Calculated properties

With DFT-PBEsol, we obtain for Cd₂HgZn₂Te₅ (space group R3m, No. 160) an enthalpy of formation of -0.3 eV/atom.

With optB88-vdW, we obtain for Ag₂Ga₂Se₃Te (space group C2, No. 5) (remark: doubtful: it includes the strain energy of another functional's geometry) an enthalpy of formation of -0.4 eV/atom.

With hybrid DFT (HSE06), we obtain for LaYCu2Ge2 (space group P-3m1) an enthalpy of formation of -0.8 eV/atom.

Calculations on CsSbTeO₆ (space group P312, No. 149) with MACE-MPA-0 (machine-learned potential) yield an enthalpy of formation of -1.6 eV/atom.

Calculations on V5Fe (space group Cmmm) with hybrid DFT (HSE06) yield an enthalpy of formation of 0.1 eV/atom.

Calculations on Cd3HgSeS2Te (space group Cm) with DFT (r2SCAN) yield an enthalpy of formation of -0.6 eV/atom.

Calculations on Au2SnSb (space group R-3m) with MACE-MPA-0 (machine-learned potential) yield an enthalpy of formation of -0.1 eV/atom.

Calculations on CsBeCl₃ (space group C2/m, No. 12) with DFT (r2SCAN) yield an enthalpy of formation of -2.0 eV/atom.

With DFT-PBEsol, we obtain for MgHg3Se2Te2 (space group Cmm2) an enthalpy of formation of -0.4 eV/atom.

Calculations on PdCuZn (space group I4mm, No. 107) with PET-OMAD-S (machine-learned potential) yield an enthalpy of formation of -0.3 eV/atom.

Calculations on GaAl₂As₃ (space group Immm, No. 71) with PET-OMAD-S (machine-learned potential) yield an enthalpy of formation of -0.2 eV/atom.

With DFT (r2SCAN), we obtain for Mo₃GaC₂ (space group P6₃/mmc, No. 194) an enthalpy of formation of -0.1 eV/atom.

With PET-OMat-S (machine-learned potential), we obtain for KNaSrSn (space group F-43m) an enthalpy of formation of -0.3 eV/atom.

Calculations on Rb₂SeI₆ (space group Fm3̄m, No. 225) with PET-MAD-S 1.6 (machine-learned potential) yield an enthalpy of formation of -0.9 eV/atom.

With DFT (r2SCAN), we obtain for InGa₃PBi₃ (space group Amm2, No. 38) an enthalpy of formation of 0.0 eV/atom.

Calculations on La₃YIn₂Se₃S₃ (space group Cm, No. 8) with BEEF-vdW yield an enthalpy of formation of -1.6 eV/atom.

With DFT-PBEsol, we obtain for FeP2 (space group Immm) an enthalpy of formation of -0.4 eV/atom. Experiment gives FeP2 (Pnnm) a formation enthalpy of -0.607 eV/atom (298 K).

With rMS-RPBEl, we obtain for β-Li₃Sb an enthalpy of formation of -0.6 eV/atom.

With DFT-PBEsol, we obtain for Pt₆Ge₂Si (space group P6̄2m, No. 189) an enthalpy of formation of -0.5 eV/atom.

Calculations on MgCdHg₂S₄ (space group Pm, No. 6) with hybrid DFT (HSE06) yield an enthalpy of formation of -0.7 eV/atom.

Calculations on Sn₂S₃ (space group C2/m, No. 12) with r2SCAN+rVV10 yield an enthalpy of formation of -0.5 eV/atom. Measurements on Sn2S3 (Pnma) find a formation enthalpy of -63 kcal/mol (298 K).

With optB88-vdW, we obtain for WCu2Ag (space group P4/mmm) an enthalpy of formation of 0.3 eV/atom.

With vdW-DF2, we obtain for Ag₂LaCu (space group F4̄3m, No. 216) (remark: doubtful: it includes the strain energy of another functional's geometry) an enthalpy of formation of -0.2 eV/atom.

With r2SCAN+D3(BJ), we obtain for K3Ga3SeS2Te3 (space group P1) an enthalpy of formation of -1.0 eV/atom.

Calculations on LaYSeTe (space group R3m) with hybrid DFT (HSE06) yield an enthalpy of formation of -1.9 eV/atom.

Calculations on SnTe₃ (space group P4/mmm, No. 123) with DFT-PBEsol yield an enthalpy of formation of -0.1 eV/atom.

With hybrid DFT (HSE06), we obtain for WIr₂Rh (space group Cmcm, No. 63) an enthalpy of formation of -0.4 eV/atom.

Calculations on In₆SbAs₅ (space group Cm, No. 8) with optB86b-vdW (remark: doubtful: it includes the strain energy of another functional's geometry) yield an enthalpy of formation of 0.0 eV/atom.

Calculations on Zr₈LiPdAg₂ (space group I4/mmm, No. 139) with DFT (r2SCAN) yield an enthalpy of formation of -0.2 eV/atom.

With hybrid DFT (HSE06), we obtain for KSrSCl (space group R3m, No. 160) (remark: doubtful: it includes the strain energy of another functional's geometry) an enthalpy of formation of -2.1 eV/atom.

Calculations on W3TiC2Si2 (space group P3m1) with hybrid DFT (HSE06) (remark: doubtful: it includes the strain energy of another functional's geometry) yield an enthalpy of formation of -0.2 eV/atom.

Calculations on HfZrSn (space group P4/nmm) with DFT (r2SCAN) yield an enthalpy of formation of -0.5 eV/atom.